Calculated properties

Formula, Method, Remark, "Log10 of the forward rate constant in s⁻¹ (200 °C, per site at unit coverages)", "Log10 of the forward rate constant in s⁻¹ (300 °C, per site at unit coverages)", "Log10 of the forward rate constant in s⁻¹ (400 °C, per site at unit coverages)"
the reaction Cu(CH3CH(CH2)CH3)* + H* → Cu* + CH3CH(CH3)CH3* on Al-terminated θ-CuAl2(001), harmonic transition-state theory on RPBE//rev-vdW-DF2, a lower minimum lies just before the saddle, 4.8, 6.2, 7.1